Formula	Space group	Functional	Calculated direct band gap [eV]
ordered CdSe$_{0.4}$Te$_{0.6}$	I$\bar{4}$m2	r²SCAN+D3(BJ)+SOC	0.807
Al4SeS3	Pm	DFT-r2SCAN	2.109